r²SCAN run on amorphous In0.43Zn0.3Sn0.14Zr0.13O1.485 (remark: a learned potential made the glass) finished: static dielectric constant = 16.5
r²SCAN run on amorphous Ti0.69Hf0.25Al0.06O1.97 (remark: a learned potential made the glass) finished: static dielectric constant = 26.8
r2SCAN+rVV10 run on amorphous Zr0.79Lu0.21O1.895 (remark: a learned potential made the glass) finished: density = 6.265 g/cm³, Young's modulus = 141 GPa, mean coordination of the cations = 6.44, mean bond length = 2.151 Å, formation energy = -3.69 eV/atom
a learned potential run on amorphous Si58La28Y14 oxynitride with 36% N finished: density = 4.342 g/cm³, number density = 72.46 atoms/nm³, mean coordination of the cations = 5.266